r2SCAN+rVV10 gives Ta2WTe2Se4 (P3m1) a volume scaling exponent of the magnetic moment of 0.80 and an inverse volume compressibility of 32.7 GPa.
r²SCAN gives Ba2HfO4 (I4/mmm) a C11 of 242 GPa, a C12 of 59.9 GPa, a C13 of 69.0 GPa, a C33 of 200 GPa, a C44 of 45.9 GPa and a C66 of 68.3 GPa.
r2SCAN+rVV10 predicts that BiNbF10 (P-1) has an absolute value of eQV_zz/h at the niobium nucleus of 105 MHz and a max. NQR freq. (Nb) of 17.3 MHz.
r2SCAN+rVV10 gives CrSe3 (P21/c) a hole eff. mass (b direction) of 1.0 m_e, a hole mass 17° off the c-axis of 1.3 m_e and a hole effective mass mh* at 17° from the (100) normal of 4.1 m_e.